Calculated properties

When the tin-fluorine pair (Sn_Si–F_O) in alpha-quartz SiO2 (charge 0, spin 1/2, about C1 symmetry, nucleus: O with 2 Si at 1.62 to 1.63 Å, 3.15 Å from the atom with the most spin) is calculated with DD-PBE0 on HSE06 geometries, the a_iso(¹⁷O) is -20.2 MHz, the A_dip(¹⁷O) (A∥ = A_iso + 2A_dip) is -3.36 MHz, the ¹⁷O quadrupolar coupling constant CQ is -5.43 MHz and the ∫(ρ↑ − ρ↓) dV over the atom's Voronoi cell is 0.040 electrons.

We ran DD-PBE0 on HSE06 geometries on a carbon interstitial defect (C_i) in monoclinic HfO2 (charge +1, spin 1/2, about C1 symmetry, nucleus: O with 4 Hf at 2.08 to 2.24 Å, 2.54 Å from the atom with the most spin) and found that its a_iso(¹⁷O) is -17.8 MHz, its A_dip(¹⁷O) (A∥ = A_iso + 2A_dip) is -3.11 MHz, its ¹⁷O quadrupolar coupling constant CQ is -1.06 MHz and its ∫(ρ↑ − ρ↓) dV over the atom's Voronoi cell is 0.021 electrons.

We ran DD-PBE0 on HSE06 geometries on the nitrogen-lithium pair (N_O–Li_Zn) in monoclinic ZnGaInO4 in P2/m (Ga and Zn ordered in rows, charge +1, spin 1/2, on the O site with 2 Ga and 2 Zn at a mean 2.03 Å, about C1 symmetry, nucleus: O with 2 Ga at 1.89 to 1.90 Å, 1 Li at 2.00 Å and 1 Zn at 2.21 Å, 3.35 Å from the atom with the most spin) (remark: this charge is never the stable one) and found that its a_iso(¹⁷O) is -6.27 MHz, its A_dip(¹⁷O) (A∥ = A_iso + 2A_dip) is -2.57 MHz, its ¹⁷O quadrupolar coupling constant CQ is 4.50 MHz and its ∫(ρ↑ − ρ↓) dV over the atom's Voronoi cell is 0.014 electrons.

When an oxygen monovacancy (V_O) in cubic Y2O3 in Ia-3 (charge -1, spin 1/2, about C1 symmetry, nucleus: O with 4 Y at 2.24 to 2.30 Å, 4.32 Å from the atom with the most spin) is calculated with r2SCAN on HSE06 geometries (remark: in a test radical the isotropic part was over 25% off the all-electron value), the a_iso(¹⁷O) is -11.3 MHz and the A_dip(¹⁷O) (A∥ = A_iso + 2A_dip) is -2.21 MHz.

When an oxygen monovacancy (V_O) in α-Al2O3 in R-3c (charge +1, spin 1/2, about C2 symmetry, nucleus: O with 4 Al at 1.86 to 2.00 Å, 1.93 Å from the atom with the most spin, mean of 2 alike) is calculated with DD-PBE0 on HSE06 geometries, the a_iso(¹⁷O) is -15.4 MHz, the A_dip(¹⁷O) (A∥ = A_iso + 2A_dip) is -3.92 MHz, the ¹⁷O quadrupolar coupling constant CQ is 1.94 MHz and the ∫(ρ↑ − ρ↓) dV over the atom's Voronoi cell is 0.032 electrons.

We ran DD-PBE0 on HSE06 geometries on chlorine incorporated on the oxygen sublattice (Cl_O) in m-ZrO2 (charge +2, spin 1/2, on the O site with 3 Zr at a mean 2.09 Å, about C1 symmetry, nucleus: O with 3 Zr at 2.06 to 2.15 Å, 2.66 Å from the atom with the most spin) (remark: this charge is never the stable one) and found that its a_iso(¹⁷O) is -4.28 MHz, its A_dip(¹⁷O) (A∥ = A_iso + 2A_dip) is -5.87 MHz, its ¹⁷O quadrupolar coupling constant CQ is 0.56 MHz and its ∫(ρ↑ − ρ↓) dV over the atom's Voronoi cell is 0.032 electrons.

We ran hybrid DFT (HSE06) on an oxygen monovacancy (V_O) in monoclinic ZrHfO4 in Pc (polar orthorhombic phase, Hf and Zr in alternate (001) planes, charge -1, spin 1/2, on the O site with 2 Hf and 2 Zr at a mean 2.19 Å, about C1 symmetry, nucleus: O with 2 Zr at 2.01 to 2.22 Å and 1 Hf at 2.08 Å, 2.22 Å from the atom with the most spin) and found that its a_iso(¹⁷O) is -9.36 MHz, its A_dip(¹⁷O) (A∥ = A_iso + 2A_dip) is -3.18 MHz, its ¹⁷O quadrupolar coupling constant CQ is 1.71 MHz, its asymmetry of the EFG tensor is 0.58, its ∫(ρ↑ − ρ↓) dV over the atom's Voronoi cell is 0.048 electrons and its spin-up minus spin-down s occupation in the atom's PAW sphere is 0.001 electrons.

When a titanium monovacancy (V_Ti) in rutile TiO2 (charge 0, spin 1, about C1 symmetry, nucleus: O with 1 O at 1.21 Å, part of the defect and with the most spin) is calculated with r2SCAN on HSE06 geometries (remark: the state is in doubt; in a test radical the isotropic part was over 25% off the all-electron value), the a_iso(¹⁷O) is -62.5 MHz and the A_dip(¹⁷O) (A∥ = A_iso + 2A_dip) is 48.7 MHz.